r²SCAN+rVV10 run on amorphous-phase Ga2O3, reaction Ga-O + H2S → Ga-SH + H-O of one molecule with one Ga-O bond, for cleavage of one 1.91 Å bond selected for a low transition-state energy, where the attacked Ga has 5 O neighbors and the departing O has 3 Ga neighbors, with angles of 120° and 121° to the bond at that O (remark: barely checked against measurements; a learned potential made the glass; other bonds change too; probably about 0.2 eV too low, to judge by coupled cluster on molecules; the search is unsure in glasses with a metal; the attacked bond doesn't fully break) finished: TS energy (relative to the isolated molecule and bare glass) = 0.57 eV, activation energy relative to the molecule's lowest-energy state next to the bond = 0.64 eV
HSE06-D3(BJ)//r²SCAN+rVV10 run on Si(100)-(2×1) passivated with one Cl per dimer atom (two per dimer), etch step Cl(g) → Cl (on its neighbour Si), with the surface's C-Si (the named bond) parted (the first reaction of Cl• near the C-Si dimer bond of (*Si)2(*SiCl)CCl; C in place of the reacting Si atom), 1.18 nm² slab cell (remark: this method missed its lab check on barriers; another bond may react more easily; semilocal DFT tends to lower or remove radicals' barriers; the etchant has already bound at the start; the saddle may be that of another motion; without the halogen atom's spin-orbit coupling) finished: ETS − E_separated reactants = -0.20 eV
HSE06-D3(BJ)//r²SCAN+rVV10 run on Si0.5Ge0.5(100)-(2×1) surface, each dimer atom capped by one Cl, etch step (*Si)GeCl3 + Cl(g) → *Si• + GeCl4(g) (Cl• breaking the last Ge-Si back bond, from the Ge side; once the site has reacted with 2 Cl2), initial bond lengths at one Ge site: Ge–Cl 2.17, 2.17, 2.17 Å, Ge–Si 2.52 Å, cell area 1.22 nm² (remark: this method missed its lab check on barriers; includes the strain of a crowded layer; one random arrangement of the alloy; semilocal DFT tends to lower or remove radicals' barriers; without the halogen atom's spin-orbit coupling) finished: ETS − E_separated reactants = 0.17 eV
rev-vdW-DF2 on r²SCAN+rVV10 geometries run on amorphous SiOC (9 at.% C, no H, modeled as Si42C10O64), reaction Si-O + HBr → Si-Br + H-O of one molecule with one Si-O bond, a single typical 1.67 Å bond between the attacked Si (bound to 3 O, 1 C) and the leaving O (bound to 2 Si, bond angle 131°) (remark: barely checked against measurements; the glass is a bond-switching model; probably about 0.2 eV too low, to judge by coupled cluster on molecules) finished: TS energy (relative to the isolated molecule and bare glass) = 2.07 eV, activation energy relative to the molecule's lowest-energy state next to the bond = 2.56 eV
PBE0-D3(BJ) on r²SCAN+rVV10 geometries run on OSG (SiCOH) with a Si-CH2-Si to Si-O-Si ratio of 1:3 (Si32C16O48H32 cell), reaction Si-O + CH3OH → Si-OCH3 + H-O of one molecule with one Si-O bond, lowest value found among bonds of this type (remark: barely checked against measurements; the glass is a bond-switching model; probably about 0.2 eV too low, to judge by coupled cluster on molecules) finished: TS energy (relative to the isolated molecule and bare glass) = 0.85 eV
rev-vdW-DF2 on r²SCAN+rVV10 geometries run on non-crystalline SiBCN with 8 atom % H (represented by Si28B24N54C8H10), reaction B-C + HBr → B-Br + H-C of one molecule with one B-C bond, lowest value found among bonds of this type (remark: barely checked against measurements; the glass is a bond-switching model; this glass's gap and easiest reactions may be those of defects; probably about 0.2 eV too low, to judge by coupled cluster on molecules; the molecule may have easier ways to react) finished: TS energy (relative to the isolated molecule and bare glass) = 1.38 eV
HSE06-D3(BJ)//r²SCAN+rVV10 run on OH/NH-terminated β-Si3N4(0001) (6.0 OH/nm², 6.0 NH/nm²), etch step (*N)2(*NH)Si(OH) + HF(g) + NH3(g) → (*N)2(*NH)SiF + H2O(g) + NH3(g) (HF replacing OH, with NH3 as the proton's relay), A_cell = 1.50 nm² (remark: r2SCAN+rVV10 missed its lab check on barriers; a higher saddle may lie on the way; a lower path may exist; the saddle covers only a later part of the step; the surface is metastable, as it has a lower form) finished: energy of the transition state with respect to the infinitely separated reactants = 0.11 eV
HSE06-D3(BJ)//r²SCAN+rVV10 run on α-cristobalite SiO2(101) slab terminated by 4.9 single Si–OH groups per nm² of surface, etch step (*O)2SiF2 + HCl(g) + NH3(g) → (*O)SiClF2 + *OH + NH3(g) (HCl breaking the Si-O back bond, with NH3 as the proton's relay; once the site has reacted with 1 HF), A_cell = 1.63 nm² (remark: r2SCAN+rVV10 missed its lab check on barriers; a higher saddle may lie on the way; the saddle covers only a later part of the step) finished: energy of the transition state with respect to the infinitely separated reactants = -0.45 eV
rev-vdW-DF2//r²SCAN+rVV10 run on otherwise H-covered diamond(111), reaction SiH2(g) → SiH2* (addition to dangling bonds; the Si atom bridges the two sites) at two neighbouring top atoms (bare C and bare C), 0.88 nm² cell (remark: r2SCAN+rVV10 missed its lab check on barriers; a lower path may exist; a spin crossing wasn't calculated; a structure isn't fully relaxed; its electronic state is in doubt) finished: ETS − E(separated reactants) = -2.74 eV
r²SCAN+rVV10 run on amorphous-phase GeSe2, reaction Ge-Se + HBr → Ge-Br + H-Se of one molecule with one Ge-Se bond, at one 2.51 Å bond picked as typical, with the attacked Ge bonded to 3 Se and 1 Ge, and the leaving Se to 3 Ge at angles of 105° and 111° to the bond (remark: barely checked against measurements; a learned potential made the glass; probably about 0.2 eV too low, to judge by coupled cluster on molecules; the highest of 2 saddles; a higher saddle may lie on the way) finished: TS energy (relative to the isolated molecule and bare glass) = 0.85 eV, activation energy relative to the molecule's lowest-energy state next to the bond = 1.35 eV
r²SCAN+rVV10 run on amorphous-phase La2Si2O7, reaction La-O + H2 → La-H + H-O of one molecule with one La-O bond, lowest value found among bonds of this type (remark: barely checked against measurements; a learned potential made the glass; probably about 0.2 eV too low, to judge by coupled cluster on molecules; the search is unsure in glasses with a metal; the attacked bond doesn't fully break) finished: TS energy (relative to the isolated molecule and bare glass) = 0.34 eV
r²SCAN on r²SCAN+rVV10 geometries run on amorphous GeS2, reaction S-S + HCl → S-Cl + H-S of one molecule with one S-S bond, at one 2.05 Å bond picked for a low transition state, with the attacked S bonded to 1 S and 1 Ge, and the leaving S to 1 S and 1 Ge at an angle of 100° to the bond (remark: barely checked against measurements; a learned potential made the glass; probably about 0.2 eV too low, to judge by coupled cluster on molecules; the highest of 2 saddles; the attacked bond doesn't fully break) finished: TS energy (relative to the isolated molecule and bare glass) = 1.62 eV, activation energy relative to the molecule's lowest-energy state next to the bond = 1.54 eV
rev-vdW-DF2 on r²SCAN+rVV10 geometries run on hydrogenated amorphous silicon carbide (a-SiC:H, 42 at.% H, Si40C44H60 cell), reaction Si-CH3 + HBr → Si-Br + CH4 of one molecule with one Si-CH3 bond, at one 1.89 Å bond picked as typical, with the attacked Si bonded to 3 C and 1 Si, and the leaving C to 3 H and 1 Si at angles of 107°, 107° and 119° to the bond (remark: barely checked against measurements; the glass is a bond-switching model; probably about 0.2 eV too low, to judge by coupled cluster on molecules; the highest of 2 saddles) finished: TS energy (relative to the isolated molecule and bare glass) = 1.37 eV, activation energy relative to the molecule's lowest-energy state next to the bond = 1.94 eV
PBE0-D3(BJ) on r²SCAN+rVV10 geometries run on Si52N56H16 model of Si-rich a-SiN:H with 13% hydrogen content, reaction Si-Si + NH3 → Si-NH2 + H-Si of one molecule with one Si-Si bond, attack on one representative Si center with 1 H, 2 N and 1 Si neighbors, breaking its 2.36 Å bond to Si with 3 N and 1 Si neighbors at 104°, 107° and 116° to that bond (remark: barely checked against measurements; the glass is a bond-switching model; probably about 0.2 eV too low, to judge by coupled cluster on molecules) finished: TS energy (relative to the isolated molecule and bare glass) = 2.11 eV, activation energy relative to the molecule's lowest-energy state next to the bond = 1.29 eV
r²SCAN on r²SCAN+rVV10 geometries run on amorphous Hf2Si2O5N2, reaction Hf-O + HCl → Hf-Cl + H-O of one molecule with one Hf-O bond, at one 2.02 Å bond picked for a low transition state, with the attacked Hf bonded to 3 O and 2 N, and the leaving O to 1 Si and 1 Hf at an angle of 104° to the bond (remark: barely checked against measurements; a learned potential made the glass; probably about 0.2 eV too low, to judge by coupled cluster on molecules; the search is unsure in glasses with a metal; the attacked bond doesn't fully break) finished: TS energy (relative to the isolated molecule and bare glass) = 0.58 eV, activation energy relative to the molecule's lowest-energy state next to the bond = 0.08 eV
PBE0-D3(BJ) on r²SCAN+rVV10 geometries run on SiO2 glass with six Si atoms per OH group (represented by Si36O75H6), reaction Si-OH + H2S → Si-SH + H2O of one molecule with one Si-OH bond, lowest value found among bonds of this type (remark: barely checked against measurements; the glass is a bond-switching model; probably about 0.2 eV too low, to judge by coupled cluster on molecules) finished: TS energy (relative to the isolated molecule and bare glass) = 1.24 eV
PBE0-D3(BJ) on r²SCAN+rVV10 geometries run on amorphous-phase Y2O3, reaction Y-O + NH3 → Y-NH2 + H-O of one molecule with one Y-O bond, for cleavage of one 2.19 Å bond selected for a low transition-state energy, where the attacked Y has 6 O neighbors and the departing O has 3 Y neighbors, with angles of 113° and 124° to the bond at that O (remark: barely checked against measurements; a learned potential made the glass; other bonds change too; probably about 0.2 eV too low, to judge by coupled cluster on molecules; the search is unsure in glasses with a metal; the attacked bond doesn't fully break; includes a lasting rearrangement of the glass) finished: TS energy (relative to the isolated molecule and bare glass) = -0.28 eV
r²SCAN on r²SCAN+rVV10 geometries run on amorphous SiOₓ with x = 1.75 (modelled as Si40O70), reaction Si-Si + HCl → Si-Cl + H-Si of one molecule with one Si-Si bond, at one 2.3 Å bond picked for a low product, with the attacked Si bonded to 3 O and 1 Si, and the leaving Si to 3 O and 1 Si at angles of 110°, 110° and 111° to the bond (remark: barely checked against measurements; the glass is a bond-switching model; other bonds change too; probably about 0.2 eV too low, to judge by coupled cluster on molecules; the highest of 2 saddles) finished: TS energy (relative to the isolated molecule and bare glass) = 2.14 eV, activation energy relative to the molecule's lowest-energy state next to the bond = 2.34 eV
r²SCAN+rVV10 run on amorphous-phase Zn2SiO4, reaction Si-O + NH3 → Si-NH2 + H-O of one molecule with one Si-O bond, for cleavage of one typical Si–O bond of length 1.63 Å, Si center bound to 4 O, departing O bound to 1 Si and 2 Zn, angles at O of 124° and 129° to the bond (remark: barely checked against measurements; a learned potential made the glass; other bonds change too; probably about 0.2 eV too low, to judge by coupled cluster on molecules; the search is unsure in glasses with a metal; the attacked bond doesn't fully break; counted from a lower form of the glass) finished: TS energy (relative to the isolated molecule and bare glass) = 1.85 eV
rev-vdW-DF2 on r²SCAN+rVV10 geometries run on amorphous-phase ZnSnO3, reaction Zn-O + H2 → Zn-H + H-O of one molecule with one Zn-O bond, mean value for 3 representative bonds (remark: barely checked against measurements; a learned potential made the glass; probably about 0.2 eV too low, to judge by coupled cluster on molecules; the search is unsure in glasses with a metal; reducing the cations instead may be far more favourable; at some sites the attacked bond doesn't fully break; a higher saddle may lie on the way; at some sites a higher saddle may lie on the way; at some sites the energy may include a settling of the glass) finished: TS energy (relative to the isolated molecule and bare glass) = 1.77 eV
r²SCAN+rVV10 run on amorphous-phase As2Se3, reaction As-Se + H2 → As-H + H-Se of one molecule with one As-Se bond, at one 2.46 Å bond picked as typical, with the attacked As bonded to 3 Se, and the leaving Se to 1 Se and 1 As at an angle of 108° to the bond (remark: barely checked against measurements; a learned potential made the glass; other bonds change too; probably about 0.2 eV too low, to judge by coupled cluster on molecules) finished: TS energy (relative to the isolated molecule and bare glass) = 1.86 eV, activation energy relative to the molecule's lowest-energy state next to the bond = 1.32 eV
HSE06-D3(BJ)//r²SCAN+rVV10 run on monoclinic HfO2(-111) with hydroxyl coverages of 2.3 OH/nm² (terminal) and 2.3 OH/nm² (bridging), reaction O-H* + WCl5 → O-WCl4* + HCl (first ligand exchange), in-plane supercell area 1.31 nm² (remark: r2SCAN+rVV10 missed its lab check on barriers; a higher saddle may lie on the way) finished: ETS − E(separated reactants) = -2.06 eV, barrier for the back reaction of the adsorbed products = 1.25 eV
rev-vdW-DF2 on r²SCAN+rVV10 geometries run on amorphous InGaZnO4, reaction Zn-O + NH3 → Zn-NH2 + H-O of one molecule with one Zn-O bond, at one 1.95 Å bond picked for a low transition state and for a low product, with the attacked Zn bonded to 4 O, and the leaving O to 2 Zn, 1 Ga and 1 In at angles of 90°, 104° and 157° to the bond (remark: barely checked against measurements; a learned potential made the glass; other bonds change too; probably about 0.2 eV too low, to judge by coupled cluster on molecules; the search is unsure in glasses with a metal; the attacked bond doesn't fully break; a higher saddle may lie on the way) finished: TS energy (relative to the isolated molecule and bare glass) = 0.20 eV
rev-vdW-DF2 on r²SCAN+rVV10 geometries run on amorphous-phase Si4O5N2, reaction Si-N + H2 → Si-H + H-N of one molecule with one Si-N bond, one 1.8 Å bond picked for low TS energy and forming Si–N–Si angles of 88° and 129°, with 3 N and 1 O on the attacked Si and 3 Si on the leaving N (remark: barely checked against measurements; a learned potential made the glass; probably about 0.2 eV too low, to judge by coupled cluster on molecules) finished: TS energy (relative to the isolated molecule and bare glass) = 1.53 eV, activation energy relative to the molecule's lowest-energy state next to the bond = 1.66 eV
PBE0-D3(BJ) on r²SCAN+rVV10 geometries run on amorphous hydrogenated silicon with 10 at.% hydrogen content (simulated as H12Si108), reaction Si-H + H2S → Si-SH + H2 of one molecule with one Si-H bond, at one typical 1.49 Å bond, attacked Si bonded to 2 H and 2 Si, leaving H bonded to 1 Si (remark: barely checked against measurements; a learned potential made the glass; some cells of the glass have a lower form; probably about 0.2 eV too low, to judge by coupled cluster on molecules) finished: TS energy (relative to the isolated molecule and bare glass) = 1.52 eV
PBE0-D3(BJ) on r²SCAN+rVV10 geometries run on OSG network (SiCOH) of composition Si22C22O33H66 with as many CH3 groups as silicon atoms, reaction Si-O + H2S → Si-SH + H-O of one molecule with one Si-O bond, attack at the Si of one SiO3C1 unit, 1.64 Å bond picked for low saddle-point energy, leaving O shared by 2 Si with a bridging angle of 127° (remark: barely checked against measurements; the glass is a bond-switching model; probably about 0.2 eV too low, to judge by coupled cluster on molecules) finished: TS energy (relative to the isolated molecule and bare glass) = 1.27 eV, activation energy relative to the molecule's lowest-energy state next to the bond = 1.74 eV
r²SCAN on r²SCAN+rVV10 geometries run on amorphous-phase GeSe, reaction Ge-Se + HF → Ge-F + H-Se of one molecule with one Ge-Se bond, for one 2.37 Å bond between the attacked Ge (bound to 2 Se, 2 Ge) and the leaving Se (bound to 2 Ge, bond angle 113°), selected for a low-energy transition state (remark: barely checked against measurements; a learned potential made the glass; other bonds change too; probably about 0.2 eV too low, to judge by coupled cluster on molecules; the highest of 2 saddles; the attacked bond doesn't fully break) finished: TS energy (relative to the isolated molecule and bare glass) = 0.35 eV, activation energy relative to the molecule's lowest-energy state next to the bond = 0.57 eV
r²SCAN on r²SCAN+rVV10 geometries run on amorphous CaMgSi2O6, reaction Mg-O + NH3 → Mg-NH2 + H-O of one molecule with one Mg-O bond, at one 1.97 Å bond picked for a low product, with the attacked Mg bonded to 4 O, and the leaving O to 1 Si and 2 Mg at angles of 112° and 125° to the bond (remark: barely checked against measurements; a learned potential made the glass; other bonds change too; probably about 0.2 eV too low, to judge by coupled cluster on molecules; the search is unsure in glasses with a metal; the attacked bond doesn't fully break) finished: TS energy (relative to the isolated molecule and bare glass) = 1.29 eV
PBE0-D3(BJ) on r²SCAN+rVV10 geometries run on non-crystalline SiOCN with 11 atom % H (represented by Si40O40N18C10H14), reaction Si-C + HBr → Si-Br + H-C of one molecule with one Si-C bond, lowest value found among bonds of this type (remark: barely checked against measurements; the glass is a bond-switching model; probably about 0.2 eV too low, to judge by coupled cluster on molecules) finished: TS energy (relative to the isolated molecule and bare glass) = 0.49 eV
PBE0-D3(BJ) on r²SCAN+rVV10 geometries run on amorphous WO3, reaction W-O + HBr → W-Br + H-O of one molecule with one W-O bond, lowest found in a search over such bonds (remark: barely checked against measurements; a learned potential made the glass; its cells are open ones, with large voids; probably about 0.2 eV too low, to judge by coupled cluster on molecules; the search is unsure in glasses with a metal; the molecule may have easier ways to react; the attacked bond doesn't fully break) finished: TS energy (relative to the isolated molecule and bare glass) = -0.05 eV
r²SCAN+rVV10 run on amorphous carbon hydrogenated to 36 at.% H (model composition C96H54), reaction C=C + NH3 → C(NH2)-CH of one molecule with one C=C bond, at one 1.35 Å bond picked as typical, with the attacked C bonded to 3 C, and the double bond's other C to 1 H and 2 C at angles of 120° and 124° to the bond (remark: barely checked against measurements; the glass is a bond-switching model; probably about 0.2 eV too low, to judge by coupled cluster on molecules) finished: TS energy (relative to the isolated molecule and bare glass) = 3.36 eV, activation energy relative to the molecule's lowest-energy state next to the bond = 3.83 eV
PBE0-D3(BJ) on r²SCAN+rVV10 geometries run on amorphous HfAl2O5, reaction Hf-O + NH3 → Hf-NH2 + H-O of one molecule with one Hf-O bond, at one 1.96 Å bond picked for a low product, with the attacked Hf bonded to 6 O, and the leaving O to 2 Hf at an angle of 139° to the bond (remark: barely checked against measurements; a learned potential made the glass; other bonds change too; probably about 0.2 eV too low, to judge by coupled cluster on molecules; the search is unsure in glasses with a metal; leaves out any barrier to the bond's final parting) finished: TS energy (relative to the isolated molecule and bare glass) = 1.85 eV